Simulation summary

Ga7P4Sb3 [Cm, monoclinic], Cm order with 48% unlike pairs
functional: PBEsol
remark: doubtful: it includes the strain energy of another functional's geometry
energy per atom referenced to the Cm-ordered phase with 52% unlike pairs: -2.409 meV per atom